* NaLi5Bi2 [P3m1]: PBEsol (remark: doubtful) electron band mass 0.30 mₑ
* FePtNi [P3m1], +2% biaxial strain in the (0001) plane: r2SCAN density of states within about 0.2 eV of the Fermi energy 0.828 states/eV per atom, avg. Fermi velocity v_F 4.076 10⁵ m/s, spin polarisation near the Fermi level -60.24 %, largest local spin magnetic moment μ_spin 3.098 Bohr magnetons
* tetragonal PtBi4 [No. 125]: PET-OMat-S (machine-learned potential) stiffness matrix element C44 8.18 GPa
* fluorite-type cobalt disilicide: r2SCAN+rVV10 density of states within about 0.2 eV of the Fermi energy 0.320 states/eV per atom, avg. Fermi velocity v_F 7.888 10⁵ m/s
* CaZnO2 [I41/amd]: LDA electron band mass 0.34 mₑ
* rhombohedral HgSnSiO [No. 160]: SevenNet-l3i5 (machine-learned potential) stiffness matrix element C44 15.19 GPa, ν_VRH 0.373, longitudinal sound velocity v_l (polycrystalline) 3.339 km s⁻¹, transverse acoustic velocity v_T in polycrystalline form 1.502 km s⁻¹, Debye temperature (elastic) 175.2 K
* 2H beta-gallium monoselenide, +0.8% isotropic strain within the (0001) plane: PET-OMat-S+D3(BJ) (machine-learned potential) lowest zone-center optical phonon frequency (negative if imaginary) 18.46 cm⁻¹
* monoclinic Mo3Ru3Al5 [No. 8], -1.2% isotropic strain within the (001) plane: PBEsol longest Ru–neighbour distance in the first coordination sphere 2.810 Å, perpendicular strain ε_⊥ along the (001) normal 1.282 %
* HfZr5N6 [P2/m], +2.4% biaxial strain in the (001) plane: PBEsol density of states within about 0.4 eV of the Fermi energy 0.324 states/eV per atom, strain energy E_s 19.56 meV atom⁻¹, average in-plane normal stress (+ tensile, − compressive) 10.60 GPa
* trigonal AuCdSn2 [No. 164]: PET-OMat-S (machine-learned potential) lowest zone-center optical phonon frequency (negative if imaginary) 40.89 cm⁻¹
* hexagonal disodium selenide [No. 194]: PBEsol computed smallest direct gap 0.881 eV
* monoclinic RbCuH2O2 [No. 5]: MACE-MPA-0+D3(BJ) (machine-learned potential) heat of formation -1.08 eV/atom